compound; symmetry; system; method; remark; result
Y₃CoAlS₇; P6₃, No. 173; -; DFT-PBEsol; -; "length of lattice vector a 9.367 Å; length of lattice vector c 6.074 Å"
Ba4Mn3NiAs4N2; P1; -; DFT-PBEsol; doubtful; magnetization M 0.1 μB/atom
RhCu₇; Fm3̄m, No. 225; neutral C in an interstitial position, Rh-rich environment, 32 atoms per supercell; SOGGA; -; formation energy 1.7 eV
LaNi₆Si₄; P6̄m2, No. 187; neutral Ni-site vacancy (12-fold site), 33 atoms per supercell; DFT (r2SCAN); -; density of electronic states g(E) within roughly 0.4 eV on either side of the Fermi level 0.559 states/eV per atom
InGa₃; I4/mmm, No. 139; (100) face, 10.2 Å thick layer; optB88-vdW; doubtful; density of electronic states g(E) within roughly 0.2 eV on either side of the Fermi level 0.430 states/eV per atom
WTe2; P-6m2; -; rVV10; -; atomic volume 27 Å³ per atom
Cu₂ZnBr₄; I4̄2m, No. 121; (101) face, 14.9 Å thick layer; EV93; -; computed VBM–CBM gap 1.8 eV
Sc₃In₃Ga₂N₈; Cm, No. 8; -; DD-RSH-CAM; -; "computed largest eigenvalue gap in the neighborhood of the Fermi level 2.339 eV; computed electronic gap between occupied and empty levels 2.339 eV"
ScTi2Fe3; P4/mmm; V substituting for Ti, 1 in 8; DFT-PBEsol; -; density of electronic states g(E) within roughly 0.4 eV on either side of the Fermi level 0.695 states/eV per atom
Pd₄SeS₇; P3m1, No. 156; -; HSE06+D3(BJ); -; atomic volume 16 Å³ per atom
AgSb2Te4; R-3m; -; optB88-vdW; -; atomic volume 31 Å³ per atom
Ru₃Ir₃Co; R3m, No. 160; -; DFT (r2SCAN); -; heat of formation 0.0 eV per atom
La₂Zn₃InAl₄; P4̄m2, No. 115; neutral In-on-Zn antisite defect (4-fold site), 30 atoms per supercell; DFT (r2SCAN); doubtful; density of electronic states g(E) within roughly 0.4 eV on either side of the Fermi level 0.244 states/eV per atom
CaHOF; Pmn21; (100) surface, 10.6 Å film; rVV10; -; E_vac − E_VBM 5.9 eV
LiSnBr₃; P2₁/m, No. 11; (010) face, 8.6 Å thick layer; DFT (r2SCAN); -; conduction band minimum below the vacuum level 3.0 eV
Hg₂ZnO₃; Cmc2₁, No. 36; (100) face, 15.8 Å thick layer; DFT (r2SCAN); -; E_vac − E_VBM 5.2 eV